adsorbate-free amorphous HfO₂, methoxo(methyl)bis(methylcyclopentadienyl)hafnium adsorbed, A = 1.19 nm² per cell | r2SCAN+rVV10 (remark: crowded by its periodic images; one patch of a glass that a learned potential made; the adsorbed molecule has a nearly broken bond) | nearest-neighbor distance from the molecule's O to surface Hf 2.02 Å | nearest-neighbor distance from the molecule's Hf to surface O 2.14 Å | nearest-neighbor distance from the molecule's C to surface Hf 2.52 Å | maximum relative elongation of the molecule's Hf–C bonds on adsorption 57 % | q_Bader of the adsorbed molecule 0.06 e